First-principles data

| compound | space group | case | functional | largest spin moment on one atom [μB] | energy relative to the parallel start [meV per Mn atom] |
|---|---|---|---|---|---|
| MnMoIr6 | P-6m2 | spins up-up-down | rMS-RPBEl | 3.163 | 78.89 |